Simulation summary

gas-phase dissociative electron attachment e⁻ + Ga(SiMe3)Cl2 → Ga(SiMe3)Cl + Cl⁻
functional: CCSD(T)//ωB97X-D3(BJ)
remark: not checked against measurements
thermochemical threshold at 0 K: 0.83 eV

acetic acid adsorbed on amorphous Ta2O5 with 4.7 OH per nm², coverage 0.79 per nm², intact
functional: rev-vdW-DF2//r2SCAN+rVV10
remark: not checked against measurements; one small patch, and a learned potential made the glass; the surface is metastable, as it has a lower form; at best metastable, as a reacted form is lower in r2SCAN+rVV10
ΔE_ads (negative means binding): -1.12 eV

corundum (Al₂O₃), Zr–Ga complex (Zr_Al–Ga_Al), global-minimum configuration found for each charge state
functional: r²SCAN
remark: not checked against measurements
ΔV_rel (q = -1, E_F = E_V): 22.0 Å³
relaxation volume of the defect with charge -1, electron chemical potential at the CBM: 14.1 Å³
dE_f/dε_∥ ((001) biaxial strain, tension positive, charge state -1, E_F = E_VBM): -732 meV/%
formation energy change per unit tensile strain under [100] uniaxial stress, q = -1, E_F at the valence band maximum: -258 meV/%

amorphous oxide with a metal composition of In:Ga:Zn = 2:1:3, Ga atom (bonded to 4 O; 3.50 Å from the defect) at an O vacancy holding one H (charge -1; as H on metal; the missing O was bonded to 1 Ga and 3 Zn; nearest metals Ga at 1.8 Å, Zn at 1.9 Å, Zn at 2.5 Å, Zn at 2.9 Å and Zn at 3.3 Å)
functional: r²SCAN
remark: such values missed their lab check; a learned potential made the glass; it may ionize in a larger cell; metals trap two of the electrons, and in HSE06 such forms are almost never as stable as charge +1; the sign means little, as η is near 1
⁷¹Ga C_Q: -5.4 MHz
η (EFG): 0.96

reaction Al(CH3)3* → Al(CH3)2* + CH3* on Rh(111) precovered with 1.3 hfac per nm², 1.57 nm² cell, hfac: hexafluoroacetylacetonate
functional: harmonic transition-state theory on optB88-vdW//rev-vdW-DF2
remark: the same calculation in rev-vdW-DF2 missed its lab check on clean surfaces' barriers; may be too fast, as any rise to the separated fragments isn't counted
log₁₀ of the reaction probability per gas-surface collision at 300 °C, without blocking by the layer: 0.0

half-monolayer (2×1) phase of O in triply coordinated sites on W(110), Si atom (in C3H9Si; bonded to 3 C, and to O of the surface) of reacted SiMe3Cl (split into C3H9Si (on O) and Cl (on W)), adsorbate coverage of 0.88 per nm²
functional: PBEsol ΔSCF on r2SCAN+rVV10 geometries
remark: its lab check passed, but had no case like this; other products may be lower
Si 2p3/2 binding energy (referenced to the Fermi level, calibrated to one measured line): 100.96 eV

cubic AlOs [Pm-3m, cubic], Mn-for-Al substitution, element-rich limits at μ_i = μ_i(pure element) or where a vacancy formation energy reaches zero, other compounds neglected
functional: r²SCAN
remark: not checked against measurements
heat of solution of bulk manganese at the Os-rich limit: -0.45 eV
heat of solution of bulk manganese at the Al-rich limit: 0.44 eV

NH₂NH adsorbed on Ru(0001) precovered with 1.3 dmpd per nm², 1.59 nm² cell, dmpd: 2,4-dimethylpentadienyl
functional: optB88-vdW//rev-vdW-DF2
remark: the same calculation in rev-vdW-DF2 missed its lab check on clean surfaces
formation energy ΔE_f with respect to gaseous NH₃ and H₂: 0.38 eV

monoclinic HfO2 [P21/c], Al on Hf's site next to a vacancy of O, on the O site with 3 Hf neighbours at a mean 2.08 Å, net spin 1 μB at charge 0 and 0 μB at charge -1, in a metastable form at charge -1
functional: HISS + one-dimensional multiphonon theory with HSE06 coupling
remark: such values missed their lab check badly, and real capture can be far faster
direct multiphonon-emission cross section for conduction-band electron capture at room temperature, q = 0: 5.4e-15 cm²

CH₃CCHC* → CH₂CCHC* + H* step on the (101) face of Al/Cu-terminated θ-CuAl₂
functional: harmonic transition-state theory on r2SCAN+rVV10//rev-vdW-DF2
remark: the same calculation in rev-vdW-DF2 missed its lab check on barriers
log10(k_f/s⁻¹) at 200 °C: -0.5
log10(k_f/s⁻¹) at 300 °C: 1.8
log10(k_f/s⁻¹) at 400 °C: 3.4
lg(k_rev/s⁻¹) at 300 °C, site-normalised, unit coverages: 5.6

reaction Ti(N(CH3)2)3(Cp)* → Ti(N(CH3)2)3* + (Cp)* on Si-terminated C54-TiSi2(111) precovered with 13.2 H per nm², slab cell with a surface area of 1.82 nm²
functional: rev-vdW-DF2
remark: the surface itself rearranges; counts from the reactant's rearranged layer; the top may be too high, as its layer is in a higher form than the reactant's; the search may have missed a lower arrangement of the layer; may include a further rebuilding of the surface
breaking Ti-C bond distance at the TS: 2.88 Å
absolute value of the transition-state imaginary frequency, frozen slab: 73 cm^-1
Bader charge on the adsorbate in the transition state (net): 0.20 e
ΔE_ZPE‡ for the forward reaction: -0.04 eV

amorphous oxide with a metal composition of In:Ga:Zn = 1:3:2, O atom (bonded to 2 Ga and 1 Zn; 2.37 Å from the defect) at interstitial H (charge -1; as H on metal; nearest metals Ga at 1.6 Å, Zn at 1.8 Å, Ga at 3.1 Å, In at 3.2 Å and Ga at 3.3 Å)
functional: r²SCAN
remark: such values missed their lab check; a learned potential made the glass; usually not the lowest form at this charge
C_Q (e²qQ/h) of ¹⁷O: 5.41 MHz
η (EFG): 0.17

bilayer of ZrSSe (Se-Zr-S from the bottom) on ZrSSe (S-Zr-Se from the bottom) sliding from AbC AbC to AbC BcA stacking, atomic planes listed from the bottom, A/B/C for anions and a/b/c for cations
functional: DFT-LDA
remark: not checked against measurements; the LDA lacks long-range dispersion
interlayer binding energy (AbC AbC stacking): 15.28 meV/Å^2

interstitial Ir in amorphous AlN, charge state +2, E_F at midgap, averaged over the lowest-energy site of each cell
functional: r²SCAN
remark: not checked against measurements; a learned potential made the glass; charge or spin leaves the guest in some cells
solution energy relative to bulk Ir: 4.10 eV
incorporation energy relative to an isolated Ir atom: -3.00 eV

amorphous InGaZnO4 of low density (5.53 g/cm³), metal atom (of those within 4 Å) whose 1s level changes most at interstitial H (charge +1)
functional: HSE06 ΔSCF on r2SCAN geometries
remark: not checked against measurements; a learned potential made the glass; some sites aren't minima in HSE06; some sites include a lasting rearrangement of the glass
site-to-site variation (1σ) in the Zn 2p core-level shift across the 13 sites where the atom in question is Zn: 0.25 eV

acid hydrolysis of the Hf–O bond in the HfO₂ cluster model Hf(OH)₃-OHf(OH)₃ by aqueous H₃O⁺, hydrolysis in 1 M etchant with 6 extra explicit solvent waters
functional: PBE0-D3(BJ)/SMD//B3LYP-D4
remark: this method missed its lab check; the change with temperature is unreliable; the metal has fewer neighbors than in many solids, so may react far more easily than its film; the metal may hold too few waters; ωB97M-V's barriers on metals are below measured ones; forms with a further bridge, which can be much lower, were left out
log10 of the per-bond transition state theory rate in s⁻¹ at 80 °C in 1 M etchant: 3.4
log10 of the per-bond transition state theory rate in s⁻¹ at 160 °C in 1 M etchant: 5.1

bare GaP(110), etch step *GaCl + HCl(g) → *GaCl-Cl + H (on 1 P), where Cl is shared with Ga (HCl splitting its H-Cl bond; once the site has reacted with 1 HCl), 1.25 nm² cell
functional: r2SCAN+rVV10
remark: not checked against measurements; a higher saddle may lie on the way; the saddle covers only a later part of the step; the saddle covers only part of the step
reverse reaction barrier: 0.05 eV

orthorhombic Rh₂Si [Pnma, orthorhombic], mode I cleavage on (001), Co₂Si prototype, lattice parameters b < a < c, cut across a 0.80 Å interplanar gap, each side ending in Rh
functional: r²SCAN
surface broken bond density D_b: 65.3 per nm²
longitudinal stiffness coefficient C_nnnn along the plane normal n: 368 GPa

W_Zn-doped Zn₂SnO₄ (P₄₁₂₂) at 6.25% site fraction, 1.5×10²¹ W/cm³, ordered array of neutral impurities, 6 nearest-neighbor O, pure host's r2SCAN lattice, local symmetry 2, spin-orbit coupling neglected
functional: TASK on r2SCAN geometries
remark: the same calculation in HSE06 missed its lab check
optical band gap widening of the undoped host with the same number of electrons in the rigid-band model: 1.284 eV
rigid-band electron optical effective mass of the undoped host at equal carrier density: 0.487 m0
unscreened ħω_p (undoped host, rigid bands, same electron concentration): 2.09 eV

H at an interstitial site in amorphous In-Zn oxide (In:Zn = 2:1 at. ratio), sample #4, 168 atoms
functional: HSE06 (relaxed in HSE06) + transition-state theory with r2SCAN prefactors
remark: a learned potential made the glass; the activation energy is too high, to judge by measurements
diffusion activation energy of the defect (charge state +1, 100–400 °C): 1.14 eV
base-10 logarithm of the diffusivity prefactor D_0 in cm²/s in the +1 charge state, 100–400 °C: -2.1

hexagonal HfB₂ [P6/mmm, hexagonal], Mo diffusion by exchange with a vacancy, substitutional on the Hf site, paired with a Hf vacancy, chemical potentials limited by the elemental phases or spontaneous vacancy formation, competing compounds neglected
functional: PBEsol on r2SCAN geometries
remark: the same calculation in r2SCAN missed its lab check; may not be converged with the cell's size; a lower path may be missing; diffusion in real samples may be far faster
diffusion activation energy at the equilibrium vacancy concentration under Hf-rich conditions: 11.44 eV
diffusion activation energy at the equilibrium vacancy concentration under B-rich conditions: 8.20 eV

amorphous oxide with a metal composition of In:Ga:Zn = 10:1:1, O atom (bonded to 3 In; 3.74 Å from the defect) at interstitial H (charge +1; as a hydroxyl; nearest metals Zn at 2.5 Å, In at 2.8 Å, In at 2.9 Å, In at 2.9 Å and In at 3.0 Å)
functional: r²SCAN
remark: not checked against measurements; a learned potential made the glass; without the cell's charged background, about 0.2 eV higher per unit of positive charge; with the core hole its sign may differ
O 1s binding energy shift in the initial-state approximation, relative to the O mean in the pristine film: -0.43 eV
initial-state ΔBE(O 1s) vs. the same atom without the defect: 0.23 eV

the (110) surface of α-PbO2-type (Pbcn) TiO2, with water at a chemical potential of -1.5 eV from a free molecule's energy at 0 K, lowest termination found
functional: r2SCAN+rVV10
remark: this method missed its lab check
γ_s: 1.32 J/m^2

reactant complex of the gas-phase abstraction Rh(cod)Cp + F → Rh(cyclo[CH2CH2CHCHCH2CHCHCH])Cp + HF, doublet; cod: 1,5-cyclooctadiene
functional: ωB97X-D3(BJ)
r(C–H) of the scissile bond: 1.10 Å
Mayer bond order of the C–H bond broken in the reaction: 0.91
separation of the fluorine and hydrogen atoms between which the reaction forms a bond: 2.32 Å
Mayer bond order of the new F–H bond made by the reaction: 0.02